{"compound": "Mo native oxide, modeled as a-MoO3 with 4.1 OH/nm²", "system": "MoO2Cl2 adsorbed on a full inhibitor layer of bis(dimethylamino)dimethylsilane (bound by SiMe2(NMe2)2 + H* → SiC4H12N* + C2H7N; 2.0 per nm²), less one molecule per cell,, 1.46 nm² of surface per supercell", "method": "rev-vdW-DF2//r2SCAN+rVV10", "remark": "not checked against measurements; one patch of a glass that a learned potential made", "molecular adsorption energy (negative if bound) [eV]": -0.57}
{"compound": "monoclinic HfO2(-111) hydroxylated to 2.3 OH/nm² at terminal sites and 2.3 OH/nm² at bridging sites", "system": "butanethiol adsorbed, 1.31 nm² of surface per supercell", "method": "HSE06-D3(BJ)//r2SCAN+rVV10", "remark": "not checked against measurements", "molecular adsorption energy (negative if bound) [eV]": -1.35}
{"compound": "amorphous SiO2 with 4.1×10¹⁴ OH/cm²", "system": "MoO2Cl2 adsorbed on a full inhibitor layer of octylphosphonic acid (bound by OctPO3H2 + OH* → PC8H18O3* + H2O; 4.1 per nm²), less one molecule per cell,, 1.45 nm² of surface per supercell", "method": "optB88-vdW//r2SCAN+rVV10", "remark": "not checked against measurements; one patch of a glass that a learned potential made; the reference layer relaxed to a lower form; the slab has a lower form", "molecular adsorption energy (negative if bound) [eV]": -0.52}
{"compound": "amorphous Si3N4 with 4.3 NH2 and 4.3 NH per 100 Å² of surface", "system": "bis(ethylcyclopentadienyl)ruthenium adsorbed on a full inhibitor layer of 1,2-ethanedithiol (bound by ethanedithiol + NH2* → C2H5S2* + NH3; 3.4 per nm²), less one molecule per cell,, 1.16 nm² of surface per supercell", "method": "HSE06-D3(BJ)//r2SCAN+rVV10", "remark": "not checked against measurements; one patch of a glass that a learned potential made; the reference layer relaxed to a lower form; the slab has a lower form", "molecular adsorption energy (negative if bound) [eV]": -0.93}
{"compound": "clean WC(0001) (W-terminated)", "system": "HfCl4 adsorbed on a full inhibitor layer of aniline (bound by aniline → C6H6N* + ½ H2; 3.4 per nm²), 0.88 nm² of surface per supercell", "method": "rev-vdW-DF2//r2SCAN+rVV10", "remark": "not checked against measurements; the layer has a lower form", "molecular adsorption energy (negative if bound) [eV]": -0.80}
{"compound": "bare Cu(110)", "system": "HfCl4 adsorbed on a full inhibitor layer of (dimethylamino)trimethylsilane (bound by SiMe3(NMe2) → SiC5H14N* + ½ H2; 1.9 per nm²), less one molecule per cell,, 1.08 nm² cell", "method": "rev-vdW-DF2//r2SCAN+rVV10", "remark": "not checked against measurements; the inhibitors move aside, over an unknown barrier", "molecular adsorption energy (negative if bound) [eV]": -1.84}
{"compound": "clean W(110)", "system": "NH3 adsorbed on a full inhibitor layer of aniline (bound by aniline → C6H6N* + ½ H2; 2.7 per nm²), 1.48 nm² of surface per supercell", "method": "RPBE//r2SCAN+rVV10", "remark": "r2SCAN+rVV10 missed its lab check on layers' densities and losses; includes a rearrangement of the surface", "molecular adsorption energy (negative if bound) [eV]": 0.31}
{"compound": "Si(100)-2×1 fully covered by H–Si–Si–NH2 dimers with the same orientation along the row", "system": "tricarbonyl(trimethylenemethane)ruthenium adsorbed on a full inhibitor layer of butanethiol (bound by BuSH + NH2* → C4H9S* + NH3; 3.4 per nm²), less one molecule per cell,, 1.18 nm² of surface per supercell", "method": "rev-vdW-DF2//r2SCAN+rVV10", "remark": "not checked against measurements", "molecular adsorption energy (negative if bound) [eV]": -0.55}
{"compound": "bare TiN(100)", "system": "Mo(CO)6 adsorbed on a full inhibitor layer of ethanethiol (bound by EtSH → C2H5S* + ½ H2; 5.0 per nm²), 1.78 nm² cell", "method": "optB88-vdW//r2SCAN+rVV10", "remark": "not checked against measurements; its electronic state is in doubt", "molecular adsorption energy (negative if bound) [eV]": -0.52}
{"compound": "Ru(0001), with a quarter layer of O in hcp hollows (2×2)", "system": "tricarbonyl(trimethylenemethane)ruthenium adsorbed on a full inhibitor layer of aniline (bound by aniline → C6H6N* + ½ H2; 4.0 per nm²), less one molecule per cell,, 1.76 nm² cell", "method": "r2SCAN+rVV10", "remark": "not checked against measurements", "molecular adsorption energy (negative if bound) [eV]": -1.03}
{"compound": "amorphous WO3 with 4.1 OH/nm² (model of the native oxide on W)", "system": "HfCl4 adsorbed on a full inhibitor layer of trimethoxy(propyl)silane (bound by Si(nPr)(OMe)3 + H* → SiC5H13O2* + CH4O; 2.0 per nm²), less one molecule per cell,, 1.46 nm² of surface per supercell", "method": "optB88-vdW//r2SCAN+rVV10", "remark": "not checked against measurements; one patch of a glass that a learned potential made", "molecular adsorption energy (negative if bound) [eV]": -1.59}
{"compound": "bare cubic TaN(100), distorted", "system": "MoCl5 adsorbed on a full inhibitor layer of bis(dimethylamino)dimethylsilane (bound by SiMe2(NMe2)2 → SiC4H12N* + C2H6N*; 1.3 per nm²), 1.54 nm² of surface per supercell", "method": "rev-vdW-DF2//r2SCAN+rVV10", "remark": "not checked against measurements; its electronic state is in doubt; the ideal slab's distortion is peculiar to this cell", "molecular adsorption energy (negative if bound) [eV]": -5.30}
{"compound": "0.50 ML O/Mo(110) in the (2×1) phase (3-fold hollow sites)", "system": "MoCl5 adsorbed, 1.12 nm² of surface per supercell", "method": "r2SCAN+rVV10", "remark": "not checked against measurements; includes a rearrangement of the surface; the adsorbed molecule has a nearly broken bond", "molecular adsorption energy (negative if bound) [eV]": -3.36}
{"compound": "hydroxylated (0001) surface of wurtzite ZnO with 5.6 bridging OH groups per nm²", "system": "MoCl5 adsorbed on a full inhibitor layer of (dimethylamino)trimethylsilane (bound by SiMe3(NMe2) + H* → SiC3H9* + C2H7N; 2.8 per nm²), 1.44 nm² of surface per supercell", "method": "r2SCAN+rVV10", "remark": "not checked against measurements; the polar slab has an unscreened field", "molecular adsorption energy (negative if bound) [eV]": -0.48}
{"compound": "amorphous TiO2 at a coverage of 4.1 OH/nm² after conversion of one O-H* site to O-Mo(NᵗBu)₂(NMe₂)* by Mo(NᵗBu)₂(NMe₂)₂ with release of HNMe₂", "system": "H2 adsorbed, 1.46 nm² of surface per supercell", "method": "optB88-vdW//r2SCAN+rVV10", "remark": "not checked against measurements; one patch of a glass that a learned potential made; the precursor's own reaction is doubtful", "molecular adsorption energy (negative if bound) [eV]": -0.13}
{"compound": "hydroxylated m-ZrO2(-111) with 4.5 × 10¹⁴ bridging OH/cm²", "system": "MoO2Cl2 adsorbed on a full inhibitor layer of butanethiol (bound by BuSH + OH* → C4H9S* + H2O; 3.0 per nm²), 1.33 nm² of surface per supercell", "method": "rev-vdW-DF2//r2SCAN+rVV10", "remark": "not checked against measurements", "molecular adsorption energy (negative if bound) [eV]": -1.84}